Simulation summary

r2SCAN predicts that ZrNbSi (Pnma) has a closest Nb–Si contact distance of 2.61 Å and a closest Zr–Si contact distance of 2.78 Å.
HSE06 gives Ni5FeO10B2 (Pmc21) a theoretical smallest direct band-gap energy E_g,dir of 1.40 eV.